Simulation summary

Formula	System	Theory	Remark	Result
Pbca HfO2 doped with 6.25% Si on the cation sublattice plus 1.56% uncompensated vacancies on the O sublattice	no applied stress, one SQS realization with cell contents Hf30Si2O63	r²SCAN+rVV10	-	average Bader charge per Si atom 2.55 e; average Bader charge per Hf atom 2.73 e; average Bader charge per O atom -1.38 e
polar Pca2₁ phase of ZrO2 with 6.25 cat.% Si	(111) film, +1% biaxial strain, one Zr30Si2O64 SQS	r²SCAN+rVV10	the polar phase is strongly distorted	average Bader charge per Si atom 3.30 e; average Bader charge per Zr atom 2.69 e; average Bader charge per O atom -1.36 e
P42/nmc Si:HfO2 (12.5% Si on the cation sublattice, dopants filling adjacent (100) cation planes in sequence, indexed in the polar-phase cell)	unstrained Hf28Si4O64 supercell	r²SCAN+rVV10	the tetragonal cell is distorted, and is tetragonal only on average	average Bader charge per Si atom 3.31 e; average Bader charge per Hf atom 2.74 e; average Bader charge per O atom -1.40 e
antipolar orthorhombic (Pbca) HfO2 with Si on 12.5% of the cation sites	stress-free, one quasi-random Hf28Si4O64 cell	r²SCAN+rVV10	-	average Bader charge per Si atom 3.28 e; average Bader charge per Hf atom 2.73 e; average Bader charge per O atom -1.40 e
Si-doped monoclinic ZrO2 (P21/c) with 6.25% of cation sites doped and uncompensated O vacancies on 1.56% of O sites	no applied stress, one SQS realization with cell contents Zr30Si2O63	r²SCAN+rVV10	-	average Bader charge per Si atom 2.63 e; average Bader charge per Zr atom 2.68 e; average Bader charge per O atom -1.36 e
WSi2, amorphous phase	spin-unpolarized	r2SCAN	a learned potential made the glass	mean Bader charge per Si atom -0.10 e; mean Bader charge per W atom 0.20 e
a random diamond-cubic Si0.5Ge0.5 alloy	-	r2SCAN	-	average net Bader charge of Si 0.18 e; average net Bader charge of Ge -0.18 e
Si-doped t-Hf0.5Zr0.5O2 (P42/nmc, 6.25% Si on cation sites)	on a (001) polar-phase template at +2% epitaxial strain, in its own energetically favored orientation, one Hf15Zr15Si2O64 quasirandom configuration	r²SCAN+rVV10	the tetragonal cell is distorted, and is tetragonal only on average	average Bader charge per Si atom 3.31 e; average Bader charge per Hf atom 2.73 e; average Bader charge per Zr atom 2.69 e; average Bader charge per O atom -1.37 e
monoclinic (P21/c) Hf0.5Zr0.5O2 with Si on 6.25% of the cation sites and uncompensated vacancies on 3.12% of the O sites	stress-free, one quasi-random Hf15Zr15Si2O62 cell	r²SCAN+rVV10	-	average Bader charge per Si atom 2.21 e; average Bader charge per Hf atom 2.71 e; average Bader charge per Zr atom 2.64 e; average Bader charge per O atom -1.37 e
P42/nmc ZrO2 in which silicon atoms grouped on neighbouring sites replace 12.5% of the host cations	unstrained Zr28Si4O64 supercell	r²SCAN+rVV10	the tetragonal cell is distorted, and is tetragonal only on average	average Bader charge per Si atom 3.31 e; average Bader charge per Zr atom 2.70 e; average Bader charge per O atom -1.39 e
polar Pca2₁ phase of HfO2 with 6.25 cat.% Si	on a (001) polar-phase template at +2% epitaxial strain, in its own energetically favored orientation, one Hf30Si2O64 quasirandom configuration	r²SCAN+rVV10	-	average Bader charge per Si atom 3.30 e; average Bader charge per Hf atom 2.73 e; average Bader charge per O atom -1.38 e
Si-substituted HfO2 (monoclinic, P21/c) with a Si cation fraction of 9.38%	no applied stress, one SQS realization with cell contents Hf29Si3O64	r²SCAN+rVV10	the monoclinic phase is strongly distorted	average Bader charge per Si atom 3.30 e; average Bader charge per Hf atom 2.72 e; average Bader charge per O atom -1.39 e
tetragonal (P42/nmc) HfO2 doped with Si on 3.12% of the cation sites, plus uncompensated vacancies on 1.56% of the O sites	no applied stress, one SQS realization with cell contents Hf31SiO63	r²SCAN+rVV10	-	average Bader charge per Si atom 3.30 e; average Bader charge per Hf atom 2.70 e; average Bader charge per O atom -1.38 e
Si-substituted HfO2 (monoclinic, P21/c) with a Si cation fraction of 3.12%	no applied stress, one SQS realization with cell contents Hf31SiO64	r²SCAN+rVV10	-	average Bader charge per Si atom 3.28 e; average Bader charge per Hf atom 2.72 e; average Bader charge per O atom -1.37 e
polar Pca2₁ phase of Hf0.5Zr0.5O2 with 6.25 cat.% Si	no applied stress, one SQS realization with cell contents Hf15Zr15Si2O64	r²SCAN+rVV10	-	average Bader charge per Si atom 3.30 e; average Bader charge per Hf atom 2.73 e; average Bader charge per Zr atom 2.69 e; average Bader charge per O atom -1.37 e
Si-doped t-HfO2 (P42/nmc, 6.25% Si on cation sites)	no applied stress, one SQS realization with cell contents Hf30Si2O64	r²SCAN+rVV10	the tetragonal cell is distorted, and is tetragonal only on average	average Bader charge per Si atom 3.31 e; average Bader charge per Hf atom 2.74 e; average Bader charge per O atom -1.39 e